crystal & system & theory & remark & result \\
\hline
amorphous SiO₂ surface with an OH density of 4.1 nm⁻² & reaction O-H* + SiMe3(OMe) → O-SiMe2(OMe)* + CH4 (first ligand exchange), 1.45 nm² simulation cell & rev-vdW-DF2//r2SCAN+rVV10 & not checked against measurements; one patch of a glass that a learned potential made; the reference surface relaxed to a lower form & E_ads before reaction (negative = bound) -0.96 eV; E_rxn (separated products vs. separated reactants) -1.55 eV; energy of the separated products relative to the separated reactants, at the best site found -2.01 eV; E(adsorbed products) − E(separated reactants), before desorption -1.79 eV; product desorption energy 0.24 eV \\
(100)-(2×1) Si₀.₅Ge₀.₅ with one H on each dimer atom & etch step (*Ge)(*GeH)(*Si)SiH + Cl2(g) → (*Ge)(*Si)SiHCl + *GeHCl (Cl2 breaking the Si-Ge dimer bond), one Si at the site coordinated before the step to H at 1.49 Å, Si at 2.36 Å and Ge at 2.40 and 2.45 Å, 1.22 nm² simulation cell & RPBE//r2SCAN+rVV10 & not checked against measurements; one random arrangement of the alloy & E_ads before reaction (negative = bound) 0.10 eV; reaction energy ΔEr from the isolated reactants to the product -2.41 eV \\
clean silicon (001) surface with a 2×1 reconstruction & reaction BCl3(g) → BCl2* + Cl* (dissociative adsorption; the two halves go to neighbouring atoms of two dimers in one row) at whichever two nearby dimer atoms give the lowest path (bare Si and bare Si), 2.36 nm² simulation cell & rev-vdW-DF2//r2SCAN+rVV10 & not checked against measurements & E_ads before reaction (negative = bound) -1.12 eV; best-site reaction energy, separated reactants to product (best of the sites found) -2.16 eV \\
otherwise H-covered 4H-SiC(000-1) with bilayer steps & reaction AlCl3(g) → AlCl2* + Cl* (dissociative adsorption) at two neighbouring atoms of a step's edge (bare Si and bare Si), 2.62 nm² cell & rev-vdW-DF2//r2SCAN+rVV10 & not checked against measurements; a structure isn't fully relaxed; its electronic state is in doubt & E_ads before reaction (negative = bound) -3.27 eV \\